- bare, distorted (100) surface of cubic TaN, surface Ta atom (bonded to 5 N and H; 0.7 Å below the adsorbate-free surface's top heavy atom) beside intact adsorbed Ta(NMe2)5, θ = 0.65 nm⁻²: r²SCAN+rVV10 (remark: the thin slab distorts; the surface is metastable, as it has a lower form; partly dissociated, with a bond stretched by over 18%) d_min(Ta–N) 2.13 Å, largest bond length d(Ta–N) 2.36 Å, Ta-H bond distance 2.23 Å
- Ge(100)(2×1) with 0.5 ML OH and 0.5 ML H paired on each dimer, with OH confined to one side of the row, Ta atom (in C8H24N4Ta; bonded to 4 N, and to O of the surface) of the adsorbed product of the step O-H* + Ta(NMe2)5 → O-Ta(NMe2)4* + HNMe2, θ = 0.78 nm⁻²: r²SCAN+rVV10 (remark: the product may have lower forms) d_min(Ta–N) 1.97 Å, largest bond length d(Ta–N) 2.05 Å, Ta(adsorbate)-O(surface) bond distance 1.96 Å, z − z(top heavy atom of the adsorbate-free surface) 1.9 Å